Simulation summary

Compound & Symmetry & Case & Method & Remark & Result \\
\hline
ZrTiGe2Si2 & C2 & - & PBEsol & - & volume 15.8 Å^3/atom \\
Y2PdAg & P4/mmm & - & r2SCAN & - & electrical resistivity at 300 K 17.9 μΩ cm \\
Ta2Nb2C3 & No. 160 & - & PBEsol & - & D(E) averaged from about 0.2 eV below to about 0.2 eV above EF 0.376 states/eV per atom; G_VRH 136.4 GPa; isotropic Young's modulus in the Voigt–Reuss–Hill (VRH) scheme 352.9 GPa; c11 514.1 GPa; c12 173.8 GPa; c13 170.1 GPa \\
InB4P3As2 & No. 44 & - & GFN1-xTB (tight binding) & without LO-TO splitting & top zone-centre optical mode 681 cm⁻¹ \\
InTa3B8 & No. 191 & - & r²SCAN+SOC & - & volume 10.6 Å^3/atom \\
K2CdSnBi2 & No. 156 & in the K2PbSnBi2 lattice & r2SCAN & - & D(E) averaged from about 0.2 eV below to about 0.2 eV above EF 0.182 states/eV per atom \\
Ti2GaN & No. 166 & - & optB86b-vdW & - & D(E) averaged from about 0.2 eV below to about 0.2 eV above EF 0.428 states/eV per atom; mean carrier speed at the Fermi energy 3.267 10⁵ m/s \\
Ba2La2O5 & No. 12 & in the Ba2Y2O5 lattice & r²SCAN+SOC & - & calculated lowest direct bandgap 3.129 eV \\
RePt8 & No. 139 & - & GFN1-xTB (tight binding) & without LO-TO splitting & top zone-centre optical mode 131 cm⁻¹ \\
AgZr2Al & P4/mmm & - & BEEF-vdW & - & c13 84.04 GPa; c33 146.1 GPa; c44 72.65 GPa; VRH Poisson's ratio 0.310; isotropic aggregate VP 4.912 km s⁻¹; aggregate shear-wave velocity VS 2.576 km s⁻¹ \\
MgNi2In & No. 123 & - & HSE06 & - & D(E) averaged from about 0.2 eV below to about 0.2 eV above EF 0.342 states/eV per atom; mean carrier speed at the Fermi energy 7.874 10⁵ m/s; G_VRH 42.16 GPa; isotropic Young's modulus in the Voigt–Reuss–Hill (VRH) scheme 112.7 GPa; c11 198.2 GPa; c12 40.48 GPa \\
YZnNiGe2 & No. 119 & - & PBEsol & - & D(E) averaged from about 0.2 eV below to about 0.2 eV above EF 0.224 states/eV per atom; G_VRH 56.70 GPa; isotropic Young's modulus in the Voigt–Reuss–Hill (VRH) scheme 145.8 GPa; c11 185.4 GPa; c12 64.50 GPa; c13 81.39 GPa \\